r2SCAN+rVV10 run on ThAsPo2 (Cmcm, orthorhombic) finished: average volume per atom = 31 Å3/atom